Computed values

Calculations on Nb$_3$Ru in #71 with MS-PBEl yield an average volume per atom of 16.7 Å³ per atom.
Calculations on NaAlSeS in #5 with DFT-HSE06 yield an average volume per atom of 24.4 Å³ per atom.
Calculations on WMoS4 in P-6m2 (+4.5% biaxial strain in the (0001) plane) with vdW-DF-cx yield an average volume per atom of 18.9 Å³ per atom.
Calculations on HfTiSi in #129 with AM05 yield an average volume per atom of 16.7 Å³ per atom.
Calculations on Cd2Sc3InO8 in R-3m with MACE-MPA-0+D3(BJ) (machine-learned potential) yield an average volume per atom of 13.4 Å³ per atom.
With DFT-PBEsol, we obtain for YCu$_3$Al$_2$ in #65 an average volume per atom of 15.4 Å³ per atom.
With PET-MAD-S 1.6+D3(BJ) (machine-learned potential), we obtain for Ba$_2$SrTe$_3$ in #164 an average volume per atom of 40.7 Å³ per atom.
With PET-MAD-S 1.6 (machine-learned potential), we obtain for TiMo$_2$ in #129 an average volume per atom of 16.1 Å³ per atom.
With DFT-r2SCAN, we obtain for GaAl2N3 in P-3m1 (-1% uniaxial strain along [11-20]) an average volume per atom of 8.6 Å³ per atom.
With DFT-r2SCAN, we obtain for PdAg$_3$ in #221 an average volume per atom of 16.6 Å³ per atom.
With DFT-HSE06, we obtain for TiWCN in #38 an average volume per atom of 10.0 Å³ per atom.
With r2SCAN+SOC, we obtain for CdPt$_5$P in #123 an average volume per atom of 15.7 Å³ per atom.
With DFT-HSE06, we obtain for Ta2GaSi in R3m an average volume per atom of 17.3 Å³ per atom.
With DFT-r2SCAN, we obtain for Lu$_2$Nb$_2$S$_3$O$_5$ in #1 an average volume per atom of 15.7 Å³ per atom.
With PET-OMat-S (machine-learned potential), we obtain for Nd$_2$PtCu in #38 an average volume per atom of 24.2 Å³ per atom.
Calculations on Pb$_2$Zn$_4$S$_5$Se in #160 with r2SCAN+rVV10 yield an average volume per atom of 24.0 Å³ per atom.
With r2SCAN+D3(BJ), we obtain for AlAsSiSe in #156 an average volume per atom of 23.9 Å³ per atom.
Calculations on Ga$_2$S$_2$Te in #109 with WC yield an average volume per atom of 25.4 Å³ per atom.
Calculations on 1T-HfS$_2$ (uniaxial strain ∥ [1$\bar{1}$00]: +2%) with rev-vdW-DF2 yield an average volume per atom of 22.4 Å³ per atom.
With DFT-r2SCAN, we obtain for TiMo$_7$ in #123 ((001) biaxial strain, ε = -3%) an average volume per atom of 15.0 Å³ per atom.
With MACE-MPA-0 (machine-learned potential), we obtain for ZnZrO3 in R3c an average volume per atom of 12.2 Å³ per atom.
With MACE-MPA-0 (machine-learned potential), we obtain for Ti$_6$WO$_{12}$ in #148 an average volume per atom of 10.7 Å³ per atom.
Calculations on Zr3Pt3Ge2C in I-4m2 with PET-OMAD-S (machine-learned potential) yield an average volume per atom of 18.2 Å³ per atom.
With DFT-PBEsol, we obtain for MnCuZn$_6$ in #123 ((001) biaxial strain, ε = -2%) an average volume per atom of 13.0 Å³ per atom.